* tetragonal BaCu$_2$Cd(CN)$_4$ in P4/mmm, #123: r2SCAN average volume per atom 19.9 Å3/atom
* hexagonal Mg$_2$PoTe in P$\bar{6}$m2, #187: r²SCAN+rVV10 total magnetic moment per atom 0.00 μ_B/atom
* hexagonal LuPdSn in P$\bar{6}$2m, #189: r2SCAN ratio of the DOS at E$_F$ to the average DOS on the fuller side 0.76, avg. density of states g(E) (fuller side) 0.47 per eV per atom
* Co(BF4)F in C2/c: r²SCAN+U maximum local magnetic moment 2.58 Bohr magnetons, μ_0M_s 0.00 T, FM stabilisation energy against the most favourable competing order -5 meV per magnetic atom
* AgPO3 in P212121: PBE calculated density 3.83 g/cm³, atomization energy per atom 4.60 eV/atom
* orthorhombic InBr in Cmcm, #63: a fit to the RPA's screening (on r²SCAN's bands) range-separation parameter μ 1.14 Å⁻¹
* rhombohedral Rb$_3$Mn$_2$F$_9$ in R$\bar{3}$m, #166: r²SCAN+U+rVV10 E$_{form}$ -2.94 eV/atom
* tetragonal La$_{12}$Ni$_2$Sn$_3$ in I4/mmm, #139: r2SCAN maximum local magnetic moment 0.12 Bohr magnetons, μ_0M_s 0.06 T, unsigned degree of spin polarisation at E$_F$ 18 %, FM stabilisation energy against the most favourable competing order 3 meV per magnetic atom
* rhombohedral NaBa$_2$Pt$_3$ in R$\bar{3}$m, #166: rev-vdW-DF2 average volume per atom 22.5 Å3/atom
* RbInTe2 in I4/mcm: r2SCAN computed minimum direct energy gap 1.73 eV
* Sc2Co3Si in P63/mmc: r2SCAN computed E$_{gap}$ 0.00 eV
* hexagonal PbCdSe$_2$ in P6$_3$mc, #186: r²SCAN+rVV10 total magnetic moment per atom 0.00 μ_B/atom
* RhTeCl in P63mc: r²SCAN+D4 total magnetic moment per atom 0.00 μ_B/atom
* monoclinic CaFe$_2$GeO$_6$ in C2, #5: r²SCAN+U total magnetic moment per atom 0.00 μ_B/atom
* rhombohedral Ba$_2$LaBiO$_6$ in R$\bar{3}$, #148: r2SCAN ε$_∞$ (r2SCAN) 4.44
* triclinic Mn$_2$Nb$_2$O$_9$ in P1, #1: r²SCAN+U computed E$_{gap}$ 2.46 eV